DFT results

Crystal  Space group  Functional  Reflectivity (450 nm) [%]  Reflectivity (550 nm) [%]  Reflectivity (633 nm) [%]  Reflectivity (650 nm) [%]
C₂PTe₃Y₆  C2/m  r²SCAN  31  36  37  37
CGeSbSc₄  Cmcm  r²SCAN  40  44  43  42
Al₈LaY₃  R3m  r²SCAN  56  62  62  62
Co2RhAl3  P4/mmm  r²SCAN  42  48  49  49
CGaHf₃N  P3̄m1  r²SCAN  52  54  54  54
La₂OYZr  P4/mmm  r2SCAN+rVV10  59  63  66  66
PTi₂  I4/mmm  r²SCAN  44  51  58  59
CoIn₂Pd₃Se₆  P3̄m1  r²SCAN  48  49  52  52